## Si (elemental silicon), Pt at a substitutional site next to the C interstitial (Pt$_\text{Si}$–C$_\text{i}$), charge -1, spin 1/2, about Cs symmetry, nucleus: Pt with 5 Si at 2.35 to 2.51 Å, part of the defect, 3.47 Å from the atom with the most spin
DD-PBE0 on HSE06 geometries results
remark: transition-metal guests' couplings missed their lab check
isotropic hyperfine interaction a$_{iso}$ with platinum-195: -19.7 MHz
anisotropic ¹⁹⁵Pt hyperfine coupling constant b (A∥ = a + 2b): 10.8 MHz